First-principles data

| Formula | Case | Method | Remark | Result |
|---|---|---|---|---|
| monoclinic HfO2(001) between Ti3AlC(001) electrodes | O atom (bonded to 3 Hf at 2.06 to 2.22 Å; 3.0 Å from the defect's centre; 3.2 Å into the monoclinic HfO2(001) from the electrode's outer plane) at interstitial O (2.1 Å into the monoclinic HfO2(001) from the electrode's outer plane) in a stack | r2SCAN ΔSCF | atoms' shifts narrowly missed their lab check; one small model of the interface; includes a wider rearrangement of the stack; the stack's own moments are left out | change in the same atom's O 1s binding energy on introducing the defect -0.23 eV |
| gas-phase reaction SnH3(NH2) → SnH2(NH2) + H | - | PBE0-D3(BJ) | - | bond dissociation enthalpy at 298 K 290.9 kJ/mol; reaction entropy at 298 K and 1 bar 112 J/(mol K) |